HSE06 ΔSCF on r2SCAN geometries gives interstitial germanium in Ge (germanium) (at the measured lattice, charge 0, atom: Ge with 5 Ge at 2.44 to 2.62 Å, bonded to the defect's own Ge) (remark: such values missed their lab check; one k-point can split like atoms by about 0.3 eV) a ΔE_B(Ge 2p) relative to the perfect crystal of 0.10 eV.